Simulation summary

crystal; system; method; remark; result
gas-phase dissociative electron attachment e⁻ + B(CH2tBu)Cl2 → BCl2⁻ + CH2tBu; -; B2GP-PLYP-D3(BJ)//ωB97X-D3(BJ); not checked against measurements; minimum energy thermochemically required for the reaction at 0 K 3.11 eV
chlorine-passivated Si(100)-2×1 surface with one chlorine atom on each dimer atom; "etch step (*Si)2SiCl2 + HF(g) → (*Si)SiCl2F + *SiH (HF breaking the Si-Si back bond; once the site has reacted with 1 Cl2), lateral cell size: 1.18 nm²"; transition-state theory on HSE06-D3(BJ)//r²SCAN+rVV10; "r2SCAN+rVV10 missed its lab check on barriers; includes the strain of a crowded layer"; "log₁₀[r(1 Torr, 25 °C)/s⁻¹] for reaction from the gas phase (r per free site) -15.8; log₁₀[r(1 Torr, 250 °C)/s⁻¹] for reaction from the gas phase (r per free site) -8.0; log₁₀[r(1 Torr, 600 °C)/s⁻¹] for reaction from the gas phase (r per free site) -3.7; common logarithm of the rate coefficient in s⁻¹ for crossing the barrier from the adsorbed state at 25 °C -8.9"